Relaxed structures from a DFT study of these cases:
- a layer of atomic H on the Pd(111) surface; 10.1 H atoms/nm²
- subsurface interstitial H under the Pd(111) surface
- inward diffusion of H at the Pd(111) surface
- outward diffusion of H at the Pd(111) surface
- the transition state for diffusion of H into the Pd(111) surface

They can include metastable forms, forms that only their symmetry keeps from distorting, and reference structures, such as a clean host or a free molecule. Many lattices were held, and may come from another functional. Learned potentials proposed many of the starting structures, and made any amorphous part.

A slab (6 H and 54 Pd atoms), relaxed in rev-vdW-DF2 with the first 18 atoms held:
60
Lattice="8.2915 0 0 -4.1457 7.1806 0 0 0 24.8" pbc="T T F"
Pd 0 1.596 5.5
Pd 2.764 1.596 5.5
Pd 5.528 1.596 5.5
Pd -1.382 3.989 5.5
Pd 1.382 3.989 5.5
Pd 4.146 3.989 5.5
Pd -2.764 6.383 5.5
Pd 0 6.383 5.5
Pd 2.764 6.383 5.5
Pd 1.382 0.798 7.757
Pd 4.146 0.798 7.757
Pd 6.91 0.798 7.757
Pd 0 3.191 7.757
Pd 2.764 3.191 7.757
Pd 5.528 3.191 7.757
Pd -1.382 5.585 7.757
Pd 1.382 5.585 7.757
Pd 4.146 5.585 7.757
Pd 5.527 0.002 10.002
Pd 1.382 2.395 10.002
Pd 4.147 2.392 10.002
Pd 6.907 2.392 10.002
Pd -2.764 4.789 10.002
Pd 0.002 4.786 10.002
Pd 2.762 4.786 10.002
Pd -4.144 7.179 10.002
Pd -1.384 7.179 10.002
Pd 0.001 1.595 12.247
Pd 2.765 1.595 12.247
Pd -1.381 3.989 12.247
Pd 4.147 3.989 12.247
Pd 0.001 6.382 12.247
Pd 2.765 6.382 12.247
Pd 5.529 1.595 12.263
Pd 1.383 3.989 12.263
Pd -2.763 6.382 12.263
Pd 1.385 0.799 14.519
Pd 4.147 0.797 14.52
Pd 6.914 0.797 14.52
Pd 0.002 3.19 14.52
Pd 2.768 3.19 14.52
Pd 5.531 3.193 14.519
Pd -1.378 5.584 14.52
Pd 1.385 5.586 14.519
Pd 4.147 5.584 14.52
Pd 5.532 0.014 16.818
Pd 1.386 2.408 16.818
Pd 4.162 2.386 16.818
Pd 6.901 2.386 16.818
Pd -2.76 4.802 16.818
Pd 0.017 4.78 16.818
Pd 2.755 4.779 16.818
Pd -4.129 7.173 16.818
Pd -1.391 7.173 16.818
H 0.005 1.594 17.658
H 2.769 1.594 17.657
H -1.376 3.988 17.657
H 4.151 3.987 17.658
H 0.005 6.381 17.658
H 2.769 6.381 17.658

A slab (6 H and 54 Pd atoms), relaxed in rev-vdW-DF2 with the first 18 atoms held:
60
Lattice="8.2915 0 0 -4.1457 7.1806 0 0 0 24.8" pbc="T T F"
Pd 0 1.596 5.5
Pd 2.764 1.596 5.5
Pd 5.528 1.596 5.5
Pd -1.382 3.989 5.5
Pd 1.382 3.989 5.5
Pd 4.146 3.989 5.5
Pd -2.764 6.383 5.5
Pd 0 6.383 5.5
Pd 2.764 6.383 5.5
Pd 1.382 0.798 7.757
Pd 4.146 0.798 7.757
Pd 6.91 0.798 7.757
Pd 0 3.191 7.757
Pd 2.764 3.191 7.757
Pd 5.528 3.191 7.757
Pd -1.382 5.585 7.757
Pd 1.382 5.585 7.757
Pd 4.146 5.585 7.757
Pd 0 0 9.999
Pd 5.526 0 10
Pd -1.382 2.395 10
Pd 1.382 2.397 10.005
Pd 4.144 2.394 10.001
Pd -2.763 4.788 10.002
Pd 0 4.787 10.007
Pd 2.761 4.786 10.005
Pd -1.383 7.18 10.002
Pd -0.001 1.596 12.249
Pd 5.529 1.597 12.249
Pd 2.765 6.385 12.249
Pd 2.764 1.598 12.252
Pd -1.382 3.989 12.254
Pd 1.385 3.989 12.268
Pd 4.145 3.99 12.252
Pd -2.765 6.385 12.254
Pd 0.001 6.386 12.254
Pd 1.38 0.801 14.522
Pd 4.15 0.8 14.518
Pd 6.911 0.8 14.522
Pd -0.001 3.191 14.522
Pd 2.766 3.193 14.529
Pd 5.53 3.192 14.518
Pd -1.381 5.587 14.512
Pd 1.384 5.59 14.522
Pd 4.144 5.589 14.522
Pd -0.002 0.004 16.834
Pd 2.77 0.027 16.809
Pd 5.524 0.024 16.817
Pd 1.394 2.404 16.834
Pd 4.153 2.392 16.811
Pd 6.89 2.39 16.817
Pd 0.014 4.782 16.818
Pd 2.763 4.776 16.835
Pd 5.51 4.773 16.81
H -2.743 6.374 17.649
H -0.007 1.621 17.669
H 2.796 3.176 17.693
H -1.386 3.992 17.652
H 0 6.39 17.652
H 2.741 6.381 17.67

A slab (6 H and 54 Pd atoms), relaxed in rev-vdW-DF2 with the first 18 atoms held:
60
Lattice="8.2915 0 0 -4.1457 7.1806 0 0 0 24.8" pbc="T T F"
Pd 0 1.596 5.5
Pd 2.764 1.596 5.5
Pd 5.528 1.596 5.5
Pd -1.382 3.989 5.5
Pd 1.382 3.989 5.5
Pd 4.146 3.989 5.5
Pd -2.764 6.383 5.5
Pd 0 6.383 5.5
Pd 2.764 6.383 5.5
Pd 1.382 0.798 7.757
Pd 4.146 0.798 7.757
Pd 6.91 0.798 7.757
Pd 0 3.191 7.757
Pd 2.764 3.191 7.757
Pd 5.528 3.191 7.757
Pd -1.382 5.585 7.757
Pd 1.382 5.585 7.757
Pd 4.146 5.585 7.757
Pd 0 0 10.005
Pd 2.765 -0.001 9.999
Pd -1.379 2.392 10.005
Pd 1.381 2.394 10.005
Pd 4.147 2.393 9.999
Pd -2.763 4.786 9.999
Pd 0.003 4.785 10.005
Pd 2.763 4.787 10.005
Pd 1.385 7.179 10.005
Pd 2.765 1.596 12.247
Pd 4.147 3.989 12.247
Pd -2.762 6.383 12.247
Pd -0.001 1.597 12.262
Pd 5.528 1.597 12.253
Pd -1.382 3.99 12.253
Pd 1.381 3.991 12.261
Pd 0 6.384 12.253
Pd 2.763 6.384 12.261
Pd 1.388 0.796 14.513
Pd 4.15 0.798 14.521
Pd 6.91 0.8 14.529
Pd 0 3.194 14.529
Pd 2.77 3.19 14.512
Pd 5.532 3.191 14.521
Pd -1.378 5.585 14.521
Pd 1.382 5.587 14.529
Pd 4.152 5.583 14.512
Pd 0 0.003 16.827
Pd 5.525 0.005 16.849
Pd -1.385 2.399 16.849
Pd 1.381 2.397 16.827
Pd 4.165 2.385 16.805
Pd -2.745 4.779 16.805
Pd -0.003 4.792 16.849
Pd 2.763 4.79 16.827
Pd -1.363 7.172 16.805
H 6.908 0.801 17.691
H 2.784 1.587 17.655
H -0.001 3.195 17.691
H 4.166 3.98 17.655
H 1.381 5.588 17.691
H -2.744 6.374 17.655

A slab (6 H and 54 Pd atoms), relaxed in rev-vdW-DF2 with the first 18 atoms held:
60
Lattice="8.2915 0 0 -4.1457 7.1806 0 0 0 24.8" pbc="T T F"
Pd 0 1.596 5.5
Pd 2.764 1.596 5.5
Pd 5.528 1.596 5.5
Pd -1.382 3.989 5.5
Pd 1.382 3.989 5.5
Pd 4.146 3.989 5.5
Pd -2.764 6.383 5.5
Pd 0 6.383 5.5
Pd 2.764 6.383 5.5
Pd 1.382 0.798 7.757
Pd 4.146 0.798 7.757
Pd 6.91 0.798 7.757
Pd 0 3.191 7.757
Pd 2.764 3.191 7.757
Pd 5.528 3.191 7.757
Pd -1.382 5.585 7.757
Pd 1.382 5.585 7.757
Pd 4.146 5.585 7.757
Pd 2.762 0.002 10.006
Pd 5.527 0 9.999
Pd -1.382 2.394 9.998
Pd 1.384 2.394 10.008
Pd 4.143 2.393 10.003
Pd -2.764 4.79 10.001
Pd 0.002 4.786 10.003
Pd 2.762 4.786 10.004
Pd -4.143 7.18 10.002
Pd 0 1.597 12.248
Pd 5.529 1.596 12.249
Pd -1.381 3.989 12.249
Pd 4.148 3.99 12.249
Pd 0.001 6.384 12.249
Pd 2.765 6.384 12.248
Pd 2.767 1.597 12.266
Pd 1.382 3.991 12.265
Pd -2.763 6.383 12.265
Pd 1.384 0.798 14.525
Pd 4.149 0.797 14.524
Pd 6.913 0.799 14.516
Pd 0.001 3.191 14.524
Pd 2.767 3.191 14.521
Pd 5.53 3.193 14.522
Pd -1.379 5.585 14.527
Pd 1.383 5.587 14.517
Pd 4.148 5.585 14.522
Pd 2.775 0.001 16.849
Pd 5.554 0 16.795
Pd 1.385 2.414 16.824
Pd 4.162 2.385 16.818
Pd 6.896 2.375 16.814
Pd 0.029 4.778 16.82
Pd 2.745 4.798 16.8
Pd 5.524 4.782 16.839
Pd 4.121 7.169 16.817
H 0.001 1.595 17.653
H 2.771 1.622 17.671
H -1.361 3.97 17.656
H 4.105 3.988 17.654
H -2.789 6.39 17.669
H 0.05 6.382 17.66

A slab (6 H and 54 Pd atoms), relaxed in rev-vdW-DF2 with the first 18 atoms held:
60
Lattice="8.2915 0 0 -4.1457 7.1806 0 0 0 24.8" pbc="T T F"
Pd 0 1.596 5.5
Pd 2.764 1.596 5.5
Pd 5.528 1.596 5.5
Pd -1.382 3.989 5.5
Pd 1.382 3.989 5.5
Pd 4.146 3.989 5.5
Pd -2.764 6.383 5.5
Pd 0 6.383 5.5
Pd 2.764 6.383 5.5
Pd 1.382 0.798 7.757
Pd 4.146 0.798 7.757
Pd 6.91 0.798 7.757
Pd 0 3.191 7.757
Pd 2.764 3.191 7.757
Pd 5.528 3.191 7.757
Pd -1.382 5.585 7.757
Pd 1.382 5.585 7.757
Pd 4.146 5.585 7.757
Pd 0.003 0 10.001
Pd 2.764 0.001 9.994
Pd 5.528 0.003 10.003
Pd 1.384 2.394 10.005
Pd 4.147 2.392 10.006
Pd 6.908 2.393 10.005
Pd -2.763 4.788 10.001
Pd 0.002 4.785 10.002
Pd 2.762 4.786 10.005
Pd -0.001 6.384 12.244
Pd 2.764 6.385 12.248
Pd 0 1.598 12.251
Pd 2.765 1.591 12.254
Pd 5.529 1.598 12.27
Pd -1.383 3.991 12.254
Pd 1.381 3.991 12.265
Pd 4.147 3.99 12.25
Pd -2.759 6.385 12.253
Pd 1.381 0.802 14.524
Pd 4.145 0.801 14.527
Pd 6.911 0.808 14.524
Pd -0.008 3.192 14.532
Pd 2.762 3.15 14.524
Pd 5.529 3.197 14.535
Pd -1.381 5.588 14.53
Pd 1.348 5.609 14.526
Pd 4.181 5.609 14.518
H 2.765 4.781 15.295
Pd 2.747 0.001 16.827
Pd 5.547 0.018 16.818
Pd 1.374 2.414 16.843
Pd 4.156 2.391 16.845
Pd 6.891 2.387 16.831
Pd -2.772 4.815 16.843
Pd 0.013 4.79 16.841
Pd 4.131 7.17 16.816
Pd 2.738 4.822 17.034
H -0.007 1.577 17.661
H 2.755 1.605 17.676
H -1.387 3.997 17.667
H 4.192 3.964 17.716
H 0.018 6.408 17.657

A slab (6 H and 54 Pd atoms), relaxed in rev-vdW-DF2 with the first 18 atoms held:
60
Lattice="8.2915 0 0 -4.1457 7.1806 0 0 0 24.8" pbc="T T F"
Pd 0 1.596 5.5
Pd 2.764 1.596 5.5
Pd 5.528 1.596 5.5
Pd -1.382 3.989 5.5
Pd 1.382 3.989 5.5
Pd 4.146 3.989 5.5
Pd -2.764 6.383 5.5
Pd 0 6.383 5.5
Pd 2.764 6.383 5.5
Pd 1.382 0.798 7.757
Pd 4.146 0.798 7.757
Pd 6.91 0.798 7.757
Pd 0 3.191 7.757
Pd 2.764 3.191 7.757
Pd 5.528 3.191 7.757
Pd -1.382 5.585 7.757
Pd 1.382 5.585 7.757
Pd 4.146 5.585 7.757
Pd 2.762 0.002 10.007
Pd 5.527 0.002 9.999
Pd 1.385 2.395 10.003
Pd 4.142 2.395 10.001
Pd 6.908 2.395 9.999
Pd -2.763 4.79 10.004
Pd 0.002 4.787 10.003
Pd 2.763 4.784 9.999
Pd -4.142 7.18 10.001
Pd 0.003 1.598 12.24
Pd 5.521 1.601 12.245
Pd 4.147 3.992 12.249
Pd 0 6.383 12.248
Pd 2.764 6.377 12.236
Pd 2.762 1.596 12.263
Pd -1.381 3.989 12.252
Pd 1.381 3.99 12.262
Pd -2.765 6.383 12.27
Pd 1.381 0.798 14.532
Pd 4.142 0.798 14.518
Pd 6.907 0.797 14.457
Pd 0.001 3.189 14.529
Pd 2.767 3.191 14.517
Pd 5.529 3.193 14.525
Pd -1.377 5.583 14.523
Pd 1.38 5.581 14.517
Pd 4.148 5.585 14.528
H 6.932 0.751 16.221
Pd 1.406 2.418 16.826
Pd 4.166 2.389 16.821
Pd -2.759 4.799 16.82
Pd 0.024 4.774 16.824
Pd 2.759 4.804 16.8
Pd -1.388 7.169 16.825
Pd -1.375 2.418 16.899
Pd -4.085 7.139 16.905
Pd 1.345 7.145 16.861
H 4.132 4.003 17.647
H 0.079 1.611 17.694
H 2.78 1.59 17.666
H -1.372 4.044 17.706
H -0.049 6.344 17.71

A slab (6 H and 54 Pd atoms), relaxed in rev-vdW-DF2 with the first 18 atoms held:
60
Lattice="8.2915 0 0 -4.1457 7.1806 0 0 0 24.8" pbc="T T F"
Pd 0 1.596 5.5
Pd 2.764 1.596 5.5
Pd 5.528 1.596 5.5
Pd -1.382 3.989 5.5
Pd 1.382 3.989 5.5
Pd 4.146 3.989 5.5
Pd -2.764 6.383 5.5
Pd 0 6.383 5.5
Pd 2.764 6.383 5.5
Pd 1.382 0.798 7.757
Pd 4.146 0.798 7.757
Pd 6.91 0.798 7.757
Pd 0 3.191 7.757
Pd 2.764 3.191 7.757
Pd 5.528 3.191 7.757
Pd -1.382 5.585 7.757
Pd 1.382 5.585 7.757
Pd 4.146 5.585 7.757
Pd 0.001 0 10.001
Pd 2.763 0.003 10.003
Pd 5.527 0.003 9.999
Pd 1.384 2.394 10.005
Pd 4.145 2.392 10.003
Pd 6.908 2.393 9.999
Pd -2.764 4.788 10
Pd 0.001 4.786 10.001
Pd 2.762 4.786 10.002
Pd -0.001 1.597 12.247
Pd -1.382 3.989 12.247
Pd 4.146 3.99 12.247
Pd 0 6.382 12.244
Pd 2.763 6.383 12.245
Pd 2.765 1.598 12.261
Pd 5.529 1.596 12.257
Pd 1.38 3.99 12.263
Pd -2.764 6.383 12.255
Pd 1.38 0.813 14.516
Pd 4.147 0.8 14.516
Pd 6.904 0.801 14.515
Pd -0.005 3.191 14.525
Pd 2.762 3.192 14.524
Pd 5.525 3.187 14.52
Pd -1.371 5.578 14.517
Pd 1.377 5.586 14.515
Pd 4.133 5.578 14.513
H -2.842 6.407 15.815
Pd 5.542 0.002 16.795
Pd 1.376 2.413 16.832
Pd 4.154 2.383 16.825
Pd 6.888 2.375 16.821
Pd 0.022 4.776 16.827
Pd 2.734 4.798 16.806
Pd 4.104 7.167 16.849
Pd 5.517 4.776 16.854
Pd -1.375 7.179 16.856
H -0.006 1.606 17.668
H 2.758 1.622 17.68
H -1.358 3.968 17.67
H 4.083 3.98 17.664
H 0.052 6.374 17.67

A slab (6 H and 54 Pd atoms), relaxed in rev-vdW-DF2 with the first 18 atoms held:
60
Lattice="8.2915 0 0 -4.1457 7.1806 0 0 0 24.8" pbc="T T F"
Pd 0 1.596 5.5
Pd 2.764 1.596 5.5
Pd 5.528 1.596 5.5
Pd -1.382 3.989 5.5
Pd 1.382 3.989 5.5
Pd 4.146 3.989 5.5
Pd -2.764 6.383 5.5
Pd 0 6.383 5.5
Pd 2.764 6.383 5.5
Pd 1.382 0.798 7.757
Pd 4.146 0.798 7.757
Pd 6.91 0.798 7.757
Pd 0 3.191 7.757
Pd 2.764 3.191 7.757
Pd 5.528 3.191 7.757
Pd -1.382 5.585 7.757
Pd 1.382 5.585 7.757
Pd 4.146 5.585 7.757
Pd 2.763 -0.001 10.005
Pd 5.528 0.002 10.006
Pd 1.384 2.394 9.998
Pd 4.148 2.393 10.005
Pd 6.906 2.394 10.001
Pd -2.764 4.789 10.001
Pd -0.001 4.788 10
Pd 2.765 4.787 10.001
Pd -4.143 7.178 10.002
Pd -0.013 1.59 12.241
Pd 2.778 1.588 12.258
Pd 5.53 1.597 12.271
Pd -1.387 3.993 12.253
Pd 1.38 4.009 12.255
Pd 4.151 3.993 12.252
Pd -2.764 6.376 12.268
Pd -0.001 6.383 12.254
Pd 2.764 6.384 12.253
H 1.407 2.397 13.509
Pd 4.153 0.795 14.537
Pd 6.907 0.796 14.532
Pd 5.528 3.193 14.536
Pd -1.378 5.586 14.535
Pd 1.381 5.596 14.531
Pd 4.144 5.584 14.527
Pd 1.38 0.778 14.553
Pd -0.02 3.201 14.552
Pd 2.782 3.204 14.553
Pd 5.551 0.004 16.817
Pd 4.161 2.388 16.849
Pd 6.894 2.379 16.845
Pd -2.77 4.809 16.831
Pd 0.021 4.786 16.844
Pd 2.75 4.81 16.823
Pd -1.39 7.172 16.849
Pd 4.134 7.158 16.823
Pd 1.381 2.409 16.866
H -0.005 1.571 17.672
H 2.767 1.593 17.689
H -1.39 3.996 17.666
H 4.126 4.005 17.664
H 0.022 6.403 17.673

A slab (6 H and 54 Pd atoms), relaxed in rev-vdW-DF2 with the first 18 atoms held:
60
Lattice="8.2915 0 0 -4.1457 7.1806 0 0 0 24.8" pbc="T T F"
Pd 0 1.596 5.5
Pd 2.764 1.596 5.5
Pd 5.528 1.596 5.5
Pd -1.382 3.989 5.5
Pd 1.382 3.989 5.5
Pd 4.146 3.989 5.5
Pd -2.764 6.383 5.5
Pd 0 6.383 5.5
Pd 2.764 6.383 5.5
Pd 1.382 0.798 7.757
Pd 4.146 0.798 7.757
Pd 6.91 0.798 7.757
Pd 0 3.191 7.757
Pd 2.764 3.191 7.757
Pd 5.528 3.191 7.757
Pd -1.382 5.585 7.757
Pd 1.382 5.585 7.757
Pd 4.146 5.585 7.757
Pd 2.765 0.002 10.005
Pd 5.527 0.004 10.01
Pd 1.385 2.398 10.005
Pd 4.152 2.396 9.999
Pd 6.903 2.398 9.994
Pd 0.002 4.787 10.009
Pd 2.762 4.787 10.01
Pd 5.528 4.784 9.994
Pd -4.145 7.18 10.001
Pd -0.051 1.629 12.239
Pd 2.817 1.629 12.257
Pd 5.53 1.597 12.277
Pd -1.381 3.99 12.261
Pd 1.381 3.998 12.282
Pd 4.148 3.991 12.259
Pd -2.764 6.322 12.255
Pd 0.003 6.383 12.262
Pd 2.76 6.383 12.261
H 1.376 0.803 12.897
Pd 6.913 0.793 14.546
Pd 5.53 3.192 14.539
Pd 1.382 5.587 14.537
Pd 4.142 5.582 14.544
Pd 4.149 0.793 14.55
Pd 0.003 3.194 14.555
Pd 2.764 3.196 14.552
Pd -1.373 5.583 14.551
Pd 1.382 0.8 14.656
Pd 4.16 2.384 16.846
Pd 6.899 2.374 16.843
Pd -2.768 4.804 16.84
Pd 0.023 4.782 16.848
Pd 2.749 4.804 16.826
Pd 1.408 7.178 16.824
Pd 1.384 2.413 16.9
Pd -1.383 7.165 16.898
Pd 4.131 7.15 16.872
H -0.004 1.57 17.696
H 2.775 1.597 17.713
H -1.381 3.985 17.67
H 4.124 3.998 17.667
H 0.046 6.385 17.699

A slab (6 H and 54 Pd atoms), relaxed in rev-vdW-DF2 with the first 18 atoms held:
60
Lattice="8.2915 0 0 -4.1457 7.1806 0 0 0 24.8" pbc="T T F"
Pd 0 1.596 5.5
Pd 2.764 1.596 5.5
Pd 5.528 1.596 5.5
Pd -1.382 3.989 5.5
Pd 1.382 3.989 5.5
Pd 4.146 3.989 5.5
Pd -2.764 6.383 5.5
Pd 0 6.383 5.5
Pd 2.764 6.383 5.5
Pd 1.382 0.798 7.757
Pd 4.146 0.798 7.757
Pd 6.91 0.798 7.757
Pd 0 3.191 7.757
Pd 2.764 3.191 7.757
Pd 5.528 3.191 7.757
Pd -1.382 5.585 7.757
Pd 1.382 5.585 7.757
Pd 4.146 5.585 7.757
Pd 0.002 0 10.001
Pd 2.76 0.004 10.005
Pd 5.529 0.005 10.002
Pd 1.385 2.392 10.005
Pd 4.145 2.392 10.01
Pd 6.908 2.391 10.002
Pd -2.766 4.791 10.001
Pd 0.001 4.787 9.994
Pd 2.765 4.787 10
Pd -1.397 3.984 12.244
Pd -0.002 6.4 12.241
Pd 2.769 6.388 12.249
Pd -0.001 1.592 12.252
Pd 2.764 1.597 12.274
Pd 5.528 1.598 12.271
Pd 1.397 3.983 12.255
Pd 4.146 3.991 12.254
Pd -2.77 6.387 12.267
H 0.013 4.77 13.466
Pd 1.382 0.803 14.534
Pd 4.146 0.807 14.539
Pd 6.911 0.802 14.528
Pd 2.772 3.191 14.537
Pd 5.521 3.193 14.541
Pd 1.397 5.602 14.544
Pd 4.144 5.584 14.526
Pd -0.003 3.174 14.555
Pd -1.398 5.598 14.554
Pd 5.552 0.01 16.822
Pd 1.383 2.41 16.849
Pd 4.158 2.391 16.845
Pd 6.894 2.38 16.847
Pd -2.773 4.809 16.845
Pd 2.751 4.808 16.82
Pd -1.394 7.179 16.85
Pd 4.137 7.162 16.809
Pd 0.022 4.787 16.861
H 0.004 1.572 17.664
H 2.765 1.603 17.691
H -1.39 3.994 17.674
H 4.12 4.001 17.673
H 0.017 6.411 17.671

A slab (6 H and 54 Pd atoms), relaxed in rev-vdW-DF2 with the first 18 atoms held:
60
Lattice="8.2915 0 0 -4.1457 7.1806 0 0 0 24.8" pbc="T T F"
Pd 0 1.596 5.5
Pd 2.764 1.596 5.5
Pd 5.528 1.596 5.5
Pd -1.382 3.989 5.5
Pd 1.382 3.989 5.5
Pd 4.146 3.989 5.5
Pd -2.764 6.383 5.5
Pd 0 6.383 5.5
Pd 2.764 6.383 5.5
Pd 1.382 0.798 7.757
Pd 4.146 0.798 7.757
Pd 6.91 0.798 7.757
Pd 0 3.191 7.757
Pd 2.764 3.191 7.757
Pd 5.528 3.191 7.757
Pd -1.382 5.585 7.757
Pd 1.382 5.585 7.757
Pd 4.146 5.585 7.757
Pd 0.003 0 10.002
Pd 2.763 0.002 10.005
Pd 5.527 0.003 10.002
Pd 1.385 2.394 10.005
Pd 4.145 2.393 10.005
Pd 6.908 2.393 10.002
Pd -2.763 4.79 10.002
Pd 0.002 4.786 10.002
Pd 2.763 4.786 10.002
Pd 0.002 1.597 12.248
Pd -1.379 3.99 12.25
Pd 4.149 3.99 12.248
Pd 0.003 6.383 12.248
Pd 2.766 6.384 12.242
Pd 2.767 1.596 12.261
Pd 5.53 1.597 12.263
Pd 1.384 3.989 12.263
Pd -2.76 6.384 12.263
Pd 1.391 0.802 14.523
Pd 4.146 0.801 14.522
Pd 6.916 0.808 14.515
Pd 0.004 3.191 14.525
Pd 2.769 3.186 14.523
Pd 5.531 3.193 14.524
Pd -1.376 5.586 14.524
Pd 1.378 5.583 14.516
Pd 4.157 5.58 14.515
H 2.765 6.382 15.957
Pd 1.385 2.408 16.829
Pd 4.163 2.388 16.829
Pd 6.902 2.387 16.825
Pd -2.759 4.802 16.825
Pd 0.017 4.781 16.826
Pd -1.391 7.173 16.828
Pd 5.522 0.03 16.851
Pd 2.748 4.765 16.851
Pd -4.115 7.173 16.85
H 0.005 1.616 17.674
H 2.767 1.595 17.669
H -1.378 3.99 17.661
H 4.168 3.979 17.674
H -0.017 6.374 17.674

A slab (6 H and 54 Pd atoms), relaxed in rev-vdW-DF2 with the first 18 atoms held:
60
Lattice="8.2915 0 0 -4.1457 7.1806 0 0 0 24.8" pbc="T T F"
Pd 0 1.596 5.5
Pd 2.764 1.596 5.5
Pd 5.528 1.596 5.5
Pd -1.382 3.989 5.5
Pd 1.382 3.989 5.5
Pd 4.146 3.989 5.5
Pd -2.764 6.383 5.5
Pd 0 6.383 5.5
Pd 2.764 6.383 5.5
Pd 1.382 0.798 7.757
Pd 4.146 0.798 7.757
Pd 6.91 0.798 7.757
Pd 0 3.191 7.757
Pd 2.764 3.191 7.757
Pd 5.528 3.191 7.757
Pd -1.382 5.585 7.757
Pd 1.382 5.585 7.757
Pd 4.146 5.585 7.757
Pd 2.763 0 10.001
Pd 5.528 0.002 10.001
Pd 1.383 2.395 10.002
Pd 4.147 2.392 10.002
Pd 6.908 2.393 10.002
Pd -2.763 4.789 10.002
Pd 0.002 4.786 10.001
Pd 2.763 4.786 10.002
Pd -4.143 7.18 10.002
Pd 0.001 1.595 12.246
Pd 2.765 1.595 12.246
Pd -1.381 3.989 12.248
Pd 4.147 3.989 12.246
Pd 0.001 6.382 12.246
Pd 2.765 6.382 12.245
Pd 5.528 1.595 12.261
Pd 1.383 3.989 12.261
Pd -2.763 6.383 12.261
Pd 1.384 0.8 14.516
Pd 4.145 0.796 14.516
Pd 6.913 0.796 14.515
Pd 0.001 3.19 14.519
Pd 2.767 3.189 14.516
Pd 5.528 3.191 14.519
Pd -1.38 5.584 14.519
Pd 1.383 5.585 14.514
Pd 4.146 5.583 14.515
Pd 5.531 0.016 16.81
Pd 1.384 2.405 16.817
Pd 4.159 2.385 16.818
Pd 6.899 2.384 16.817
Pd -2.763 4.8 16.817
Pd 0.015 4.779 16.817
Pd 2.75 4.778 16.812
Pd -4.13 7.169 16.811
Pd -1.392 7.172 16.817
H 2.765 6.383 17.644
H 0 1.589 17.655
H 2.765 1.594 17.66
H -1.38 3.988 17.656
H 4.144 3.991 17.655
H 0.006 6.382 17.654

A slab (6 H and 54 Pd atoms), relaxed in rev-vdW-DF2 with the first 18 atoms held:
60
Lattice="8.2915 0 0 -4.1457 7.1806 0 0 0 24.8" pbc="T T F"
Pd 0 1.596 5.5
Pd 2.764 1.596 5.5
Pd 5.528 1.596 5.5
Pd -1.382 3.989 5.5
Pd 1.382 3.989 5.5
Pd 4.146 3.989 5.5
Pd -2.764 6.383 5.5
Pd 0 6.383 5.5
Pd 2.764 6.383 5.5
Pd 1.382 0.798 7.757
Pd 4.146 0.798 7.757
Pd 6.91 0.798 7.757
Pd 0 3.191 7.757
Pd 2.764 3.191 7.757
Pd 5.528 3.191 7.757
Pd -1.382 5.585 7.757
Pd 1.382 5.585 7.757
Pd 4.146 5.585 7.757
Pd 2.762 0.001 10.008
Pd 5.527 0.003 10.009
Pd 1.384 2.385 9.994
Pd 4.145 2.391 10.013
Pd 6.907 2.392 10.009
Pd -2.764 4.789 10.004
Pd -0.006 4.79 9.99
Pd 2.77 4.789 9.99
Pd -4.143 7.179 10.004
Pd 1.382 3.989 12.197
Pd -0.001 1.591 12.256
Pd 2.765 1.591 12.275
Pd 5.529 1.595 12.281
Pd -1.386 3.99 12.258
Pd 4.15 3.99 12.256
Pd -2.764 6.381 12.271
Pd -0.004 6.384 12.255
Pd 2.767 6.384 12.254
H 1.382 3.983 13.979
Pd 1.382 0.791 14.537
Pd 4.148 0.795 14.547
Pd 6.911 0.796 14.54
Pd 5.528 3.188 14.549
Pd -1.384 5.584 14.537
Pd 4.149 5.583 14.53
Pd -0.06 3.153 14.574
Pd 2.823 3.156 14.576
Pd 1.38 5.651 14.564
Pd -2.769 4.802 16.837
Pd 2.751 4.804 16.837
Pd -1.392 7.17 16.842
Pd 4.136 7.156 16.816
Pd 5.552 0.006 16.851
Pd 1.381 2.403 16.863
Pd 4.165 2.381 16.881
Pd 6.891 2.371 16.875
Pd 0.02 4.781 16.856
H 0.01 1.557 17.68
H 2.758 1.585 17.697
H -1.384 3.996 17.682
H 4.125 4.009 17.679
H 0.015 6.392 17.679

A slab (6 H and 54 Pd atoms), relaxed in rev-vdW-DF2 with the first 18 atoms held:
60
Lattice="8.2915 0 0 -4.1457 7.1806 0 0 0 24.8" pbc="T T F"
Pd 0 1.596 5.5
Pd 2.764 1.596 5.5
Pd 5.528 1.596 5.5
Pd -1.382 3.989 5.5
Pd 1.382 3.989 5.5
Pd 4.146 3.989 5.5
Pd -2.764 6.383 5.5
Pd 0 6.383 5.5
Pd 2.764 6.383 5.5
Pd 1.382 0.798 7.757
Pd 4.146 0.798 7.757
Pd 6.91 0.798 7.757
Pd 0 3.191 7.757
Pd 2.764 3.191 7.757
Pd 5.528 3.191 7.757
Pd -1.382 5.585 7.757
Pd 1.382 5.585 7.757
Pd 4.146 5.585 7.757
Pd 2.761 0 10.002
Pd 5.526 0.001 10.002
Pd 1.383 2.392 10.003
Pd 4.144 2.391 10.005
Pd 6.907 2.392 10.001
Pd -2.765 4.788 9.999
Pd -0.001 4.786 9.999
Pd 2.762 4.786 10
Pd -4.145 7.179 9.999
Pd -0.004 1.596 12.245
Pd -1.385 3.989 12.249
Pd 4.144 3.989 12.246
Pd -0.003 6.382 12.246
Pd 2.762 6.384 12.244
Pd 2.762 1.592 12.26
Pd 5.526 1.596 12.262
Pd 1.379 3.99 12.254
Pd -2.767 6.381 12.256
Pd 1.379 0.793 14.517
Pd 4.142 0.799 14.523
Pd 6.908 0.802 14.516
Pd -0.013 3.186 14.522
Pd 2.774 3.184 14.515
Pd 5.525 3.195 14.526
Pd -1.39 5.589 14.521
Pd 1.377 5.601 14.514
Pd 4.146 5.587 14.514
H 1.41 4.037 15.71
Pd 5.545 0.017 16.807
Pd 4.159 2.387 16.832
Pd 6.883 2.378 16.828
Pd -2.778 4.813 16.822
Pd 2.759 4.824 16.843
Pd -1.401 7.177 16.827
Pd 4.132 7.164 16.797
Pd 1.373 2.388 16.86
Pd -0.009 4.799 16.861
H -0.033 1.554 17.668
H 2.779 1.585 17.681
H -1.417 3.983 17.67
H 4.142 3.993 17.666
H 0.015 6.433 17.666
